Simulation summary

[optB86b-vdW] Sc₂InN₃ (No. 164): wavenumber of the lowest-lying optical phonon at the Brillouin zone centre (negative if imaginary) = 120.5 cm⁻¹
[PET-OMAD-S (machine-learned potential)] MgO (No. 136), on the lattice of ZnO: wavenumber of the lowest-lying optical phonon at the Brillouin zone centre (negative if imaginary) = 93.54 cm⁻¹
[DFT (PBEsol)] MoPt (No. 187), -1% biaxial strain in the (0001) plane: wavenumber of the lowest-lying optical phonon at the Brillouin zone centre (negative if imaginary) = 149.4 cm⁻¹
[DFT (PBEsol)] AlBP₂ (No. 115): wavenumber of the lowest-lying optical phonon at the Brillouin zone centre (negative if imaginary) = 180.1 cm⁻¹
[DFT (r2SCAN)] half-Heusler MgNiBi, at 3 GPa: wavenumber of the lowest-lying optical phonon at the Brillouin zone centre (negative if imaginary) = 166.5 cm⁻¹
[DFT (PBE)] Zn2SeTe (R3m), -3% biaxial strain in the (0001) plane, other dimensions held: wavenumber of the lowest-lying optical phonon at the Brillouin zone centre (negative if imaginary) = 44.99 cm⁻¹
[DFT (PBEsol)] GaAlSb₂ (No. 160): wavenumber of the lowest-lying optical phonon at the Brillouin zone centre (negative if imaginary) = 44.50 cm⁻¹
[DFT (PBE)] Sb₂TaNbS₈, free-standing 2D crystal: wavenumber of the lowest-lying optical phonon at the Brillouin zone centre (negative if imaginary) = -41.03 cm⁻¹
[PBE+D3(BJ)] w-BN, +1.5% uniaxial strain along [0001]: wavenumber of the lowest-lying optical phonon at the Brillouin zone centre (negative if imaginary) = 471.2 cm⁻¹, orientationally averaged electronic relative permittivity εr,∞ = 4.632; vs experiment: unstrained BN (cubic, F-43m): electronic permittivity 4.5 (300 K)
[MACE-MPA-0 (machine-learned potential)] Cd2SnGeO6 (R3): wavenumber of the lowest-lying optical phonon at the Brillouin zone centre (negative if imaginary) = 97.14 cm⁻¹
[DFT (PBE)] NaBeAs (No. 216): wavenumber of the lowest-lying optical phonon at the Brillouin zone centre (negative if imaginary) = 233.6 cm⁻¹, orientationally averaged electronic relative permittivity εr,∞ = 9.974, direction-averaged n(0) = 3.158, birefringence (ne − no) = 0.000
[PET-OMat-S (machine-learned potential)] CuCo₂MnGe₂ (No. 164): wavenumber of the lowest-lying optical phonon at the Brillouin zone centre (negative if imaginary) = 97.22 cm⁻¹
[MACE-MPA-0 (machine-learned potential)] WSiGe (No. 153), +0.75% uniaxial strain along [0001]: wavenumber of the lowest-lying optical phonon at the Brillouin zone centre (negative if imaginary) = 103.7 cm⁻¹
[PET-MAD-S 1.6 (machine-learned potential)] Na₂Ag₂SeTe (No. 99): wavenumber of the lowest-lying optical phonon at the Brillouin zone centre (negative if imaginary) = 50.23 cm⁻¹
[PET-OMat-S (machine-learned potential)] TiWRuCu (No. 99): wavenumber of the lowest-lying optical phonon at the Brillouin zone centre (negative if imaginary) = 128.8 cm⁻¹
[DFT (LDA)] NiSi (No. 59): wavenumber of the lowest-lying optical phonon at the Brillouin zone centre (negative if imaginary) = 179.8 cm⁻¹
[DFT (PBE)] GaAlPBi (No. 25): wavenumber of the lowest-lying optical phonon at the Brillouin zone centre (negative if imaginary) = 58.38 cm⁻¹
[PET-OMAD-S (machine-learned potential)] D022 TiAl₃ (No. 139), at 3 GPa: wavenumber of the lowest-lying optical phonon at the Brillouin zone centre (negative if imaginary) = 210.7 cm⁻¹
[DFT (PBEsol)] CuPt-ordered Ga2PAs (R3m), -0.75% biaxial strain in the (11-20) plane: wavenumber of the lowest-lying optical phonon at the Brillouin zone centre (negative if imaginary) = 65.43 cm⁻¹
[vdW-DF-C09] SiGe (No. 194): wavenumber of the lowest-lying optical phonon at the Brillouin zone centre (negative if imaginary) = 130.9 cm⁻¹
[PET-OMat-S (machine-learned potential)] InGaSb₂ (No. 21): wavenumber of the lowest-lying optical phonon at the Brillouin zone centre (negative if imaginary) = 17.94 cm⁻¹
[DFT (PBEsol)] RbKSn₂O₃ (No. 166), +1% biaxial strain in the (0001) plane, other dimensions held: wavenumber of the lowest-lying optical phonon at the Brillouin zone centre (negative if imaginary) = -37.27 cm⁻¹
[DFT (PBEsol)] ZrSnSe₄, free-standing 2D crystal, -1.2% biaxial strain in its plane: wavenumber of the lowest-lying optical phonon at the Brillouin zone centre (negative if imaginary) = 18.72 cm⁻¹
[SevenNet-0 (machine-learned potential)] LiNbO₂S (No. 9): wavenumber of the lowest-lying optical phonon at the Brillouin zone centre (negative if imaginary) = 40.82 cm⁻¹
[DFT (r2SCAN)] MgCdZnO₃ (No. 156): wavenumber of the lowest-lying optical phonon at the Brillouin zone centre (negative if imaginary) = 58.62 cm⁻¹
[DFT (PBEsol)] MgCdS₂ (No. 156), -2% uniaxial strain along [11-20]: wavenumber of the lowest-lying optical phonon at the Brillouin zone centre (negative if imaginary) = 57.07 cm⁻¹, orientationally averaged electronic relative permittivity εr,∞ = 5.030, direction-averaged n(0) = 2.243
[DFT (LDA)] LaCu₂ (No. 191): wavenumber of the lowest-lying optical phonon at the Brillouin zone centre (negative if imaginary) = 116.4 cm⁻¹
[PET-OMat-S (machine-learned potential)] NiCdZn₂O₄ (No. 38): wavenumber of the lowest-lying optical phonon at the Brillouin zone centre (negative if imaginary) = 42.02 cm⁻¹
[SevenNet-l3i5+D3(BJ) (machine-learned potential)] MgTiO₃ (No. 99): wavenumber of the lowest-lying optical phonon at the Brillouin zone centre (negative if imaginary) = 112.2 cm⁻¹
[DFT (PBEsol)] PbFCl-type LaOCl: wavenumber of the lowest-lying optical phonon at the Brillouin zone centre (negative if imaginary) = 115.0 cm⁻¹, orientationally averaged electronic relative permittivity εr,∞ = 4.478, direction-averaged n(0) = 2.116, birefringence (ne − no) = -0.051
[DFT (PBE)] spinel CdAl₂O₄: wavenumber of the lowest-lying optical phonon at the Brillouin zone centre (negative if imaginary) = 135.0 cm⁻¹
[DFT (r2SCAN)] Zr₂N₂S (No. 194): wavenumber of the lowest-lying optical phonon at the Brillouin zone centre (negative if imaginary) = 71.20 cm⁻¹, orientationally averaged electronic relative permittivity εr,∞ = 8.588, direction-averaged n(0) = 2.930